Compound, Space group, Theory, Remark, Result
NaGa4, "I4/mmm, No. 139", r2SCAN meta-GGA, -, mean Bader basin volume V_Bader of Na 9.7 Å3; mean Bader basin volume V_Bader of Ga 22.1 Å3
Co2SeS3, "P-3m1, No. 164", r2SCAN+rVV10, -, ρλ along the worst axis 21.1 ×10⁻¹⁶ Ω m²
Ba2TiGe2O8, P4bm, r2SCAN meta-GGA, -, mh (∥ ab) 3.1 mₑ
KNa3Np2S6, C2/m, r2SCAN shifted to the HSE06 gap, -, calculated absorption onset energy minus bandgap 0.11 eV; absorption threshold for vertical transitions at α = 10 μm⁻¹ 3.42 eV; coefficient of direct absorption for 589 nm light 0.00 per μm; ideal solar cell efficiency for a 0.5 μm thick absorber with direct absorption only 15.3 %
Ca2Ni3GaAs4, "P-4m2, No. 115", r2SCAN meta-GGA, -, absorptive part of the interband relative permittivity at 0.5 eV 74; absorptive part of the interband relative permittivity at 0.75 eV 35; absorptive part of the interband relative permittivity at 1 eV 24; absorptive part of the interband relative permittivity at 1.25 eV 16; absorptive part of the interband relative permittivity at 1.5 eV 14; absorptive part of the interband relative permittivity at 2 eV 9.9
Rb3K2NpS6, C2/m, r2SCAN+rVV10, -, VBM-referenced center of mass of the occupied Np 5f partial DOS -1.12 eV; 3p orbital population per S atom (occupied states) 4.7; VBM-referenced center of mass of the occupied S 3p partial DOS -1.30 eV
aluminium antimonate (AlSbO4), "Cmmm, No. 65", HSE06 hybrid DFT, -, calculated bandgap energy 3.82 eV
MnCoB2, "Pmn2_1, No. 31", r2SCAN meta-GGA, -, volume 8.0 Å³ per atom
Sc4OsCu2Ga, R-3m, r2SCAN meta-GGA, -, spectral reflectance R(λ) at 450 nm 47 %; spectral reflectance R(λ) at 550 nm 43 %; spectral reflectance R(λ) at 633 nm 37 %; spectral reflectance R(λ) at 650 nm 36 %
MnFeSi, P3m1, r2SCAN meta-GGA, -, net magnetization 0.33 μB per atom
CsVO(PO4), "P2_12_12_1, No. 19", r2SCAN+U, -, μ0M 0.084 T
CrPd2Pt9, "P4/mmm, No. 123", r2SCAN meta-GGA, -, absolute value of the spin moment μS at the Cr site (SOC included) 3.04 μB
LiLaNpO5, "C2/c, No. 15", r2SCAN shifted to the HSE06 gap, -, n∞ 1.99; electronic dielectric constant 3.96; real part of the complex refractive index at 589 nm 2.04; birefringence Δn at long wavelengths 0.170; Δn(589 nm) 0.174; Abbe value 31
Ba3In8Bi3, "Immm, No. 71", r2SCAN+rVV10, -, average QTAIM charge of Ba 1.22 e; average QTAIM charge of In -0.28 e; average QTAIM charge of Bi -0.48 e
Ti3Nb2Ga, "P-3m1, No. 164", r2SCAN meta-GGA, -, ħω_p 2.22 eV; √⟨v_F²⟩ 2.34 ×10⁵ m/s; ρ·λ 24.3 ×10⁻¹⁶ Ω m²; plasma frequency along the direction where it is lowest 2.19 eV; maximum plasma energy ħω_p 2.27 eV; ρλ along the most favorable axis 23.6 ×10⁻¹⁶ Ω m²
(AsCl4)(AsF6), P4/n, r2SCAN+rVV10, -, m*_DOS (electrons) 3.8 mₑ; effective DOS Nc (T = 300 K) 1.8e+20 cm^-3; energy distance from the lowest conduction band to the next 0.14 eV; effective mass of holes 7.2 mₑ; density-of-states mass md* for holes 13 mₑ; effective DOS Nv (T = 300 K) 1.2e+21 cm^-3
Mo3Fe2N, "P4_132, No. 213", r2SCAN meta-GGA, -, principal component of the electric field gradient at the molybdenum site 8.15 ×10²¹ V/m²; asymmetry parameter of the electric field gradient at Mo 0.16; magnitude of the Mo quadrupole coupling constant 4.33 MHz; highest zero-field quadrupole resonance frequency of the Mo nuclei 1.29 MHz; principal component of the electric field gradient at the iron site 1.84 ×10²¹ V/m²; asymmetry parameter of the electric field gradient at Fe 0.00
Zr3Pt5, "P4/mmm, No. 123", r2SCAN meta-GGA, -, CIELAB lightness L* 70; CIE 1976 a* coordinate 0.00; colour coordinate b* -3; CIELAB chroma C* 3
LaZnSi, P-6m2, r2SCAN meta-GGA, "metallic, and in good metals electrons carry most of the heat", electronic contribution to the thermal conductivity at 300 K (Wiedemann–Franz law) 11 W m-1 K-1; K/μ 1.30; compressional wave velocity 5.38 km/s; transverse sound velocity 3.32 km/s; average sound speed v_avg 3.66 km/s; Debye characteristic temperature 385 K; minimum lattice thermal conductivity 0.84 W m-1 K-1
CaLa4Te5, "I4/m, No. 87", r2SCAN+rVV10, -, Ca 3d projected DOS at the Fermi level (states/eV per Ca atom) 0.27; La 5d projected DOS at the Fermi level (states/eV per La atom) 0.93; La 4f projected DOS at the Fermi level (states/eV per La atom) 0.21; Te 5s projected DOS at the Fermi level (states/eV per Te atom) 0.003; Te 5p projected DOS at the Fermi level (states/eV per Te atom) 0.064
Gd3CoAl3Ge2, "P-62m, No. 189", r2SCAN meta-GGA, -, principal component of the electric field gradient at the germanium site -10.3 ×10²¹ V/m²; asymmetry parameter of the electric field gradient at Ge 0.00; magnitude of the Ge quadrupole coupling constant 48.7 MHz; highest zero-field quadrupole resonance frequency of the Ge nuclei 8.12 MHz
K2NaAs2, "C2/c, No. 15", r2SCAN+rVV10, -, formation energy from the elements -0.50 eV/atom
LaRuZn2, Pnma, r2SCAN meta-GGA, -, 3d orbital population per Zn atom (occupied states) 9.9; band center ε_3d − EF of occupied Zn states -7.18 eV
Ca2Pt3InGa4, "P-4m2, No. 115", r2SCAN meta-GGA, -, Ca 3d projected DOS at the Fermi level (states/eV per Ca atom) 0.38; Pt 5d projected DOS at the Fermi level (states/eV per Pt atom) 0.29; In 5s projected DOS at the Fermi level (states/eV per In atom) 0.045; In 5p projected DOS at the Fermi level (states/eV per In atom) 0.27; Ga 4s projected DOS at the Fermi level (states/eV per Ga atom) 0.052; Ga 4p projected DOS at the Fermi level (states/eV per Ga atom) 0.47